Cd3ZnSSe3 (space group #8), +3% biaxial strain in the (001) plane by Stillinger-Weber (force field) → volume 27 Å³/atom